Task: estimate the r2SCAN+rVV10 shifted to the HSE06 gap result for Cs3LaY2S6 (C2/m, no. 12).
Answer: refractive index along c* at a wavelength of 589 nm 2.20, b-axis refractive index at 589 nm 2.27 and a-axis refractive index at 589 nm 2.28